bare Si(100), with buckled dimers (p(2×2)), surface Si atom (bonded to 3 Si, and to Ga of the adsorbate; 0.1 Å below the adsorbate-free surface's top heavy atom) beside intact adsorbed GaMe3, coverage 0.85 per nm² | PBEsol ΔSCF on r2SCAN+rVV10 geometries (remark: its lab check passed, but had no case like this; at best metastable, as a reacted form is lower) | E_B(Si 2p3/2) (adsorbate-free surface E_vac = 0, calibrated to one experimental line) 103.83 eV | binding energy offset of the silicon 2p3/2 photoemission peak from the substrate's own peak -0.51 eV